Crystal  Symmetry  System  Theory  Electronic density of states near the Fermi level (within about 0.4 eV) [states/eV per atom]
ZrTi$_{4}$VN$_{6}$  P1, no. 1  -  DFT-r2SCAN  0.432
TiIrAl$_{5}$  P4/mmm, no. 123  neutral vacant Al site ($\mathrm{Va_{Al}}$) (12-fold site), simulation box of 28 atoms  BLYP  0.410
MgY$_{4}$AuZn$_{2}$  R$\bar{3}$m, no. 166  neutral vacant Mg site ($\mathrm{Va_{Mg}}$), simulation box of 32 atoms  vdW-DF2  0.945
Ir$_{2}$Si  Pnma, no. 62  Sn at the Si position ($\mathrm{Sn_{Si}}$), 1 of 8 replaced  OFR2  0.504
Pt$_{5}$SiBi  P4/mmm, no. 123  neutral vacant Pt site ($\mathrm{Va_{Pt}}$) (11-fold site), simulation box of 28 atoms  rMS-RPBEl  0.422
Zr$_{4}$BTe$_{4}$  C2/m, no. 12  P at the Te position ($\mathrm{P_{Te}}$) (4-fold site), 1 of 12 replaced  DFT-HSE06  0.285
Mg$_{2}$Pt$_{9}$Sn  P4/mmm, no. 123  neutral vacant Pt site ($\mathrm{Va_{Pt}}$) (site 3 of 4), simulation box of 24 atoms  DFT (LDA)  0.718
Y$_{2}$Pd$_{3}$CuGa$_{4}$  P$\bar{4}$m2, no. 115  neutral vacant Y site ($\mathrm{Va_{Y}}$), simulation box of 30 atoms  DFT-HSE06  0.456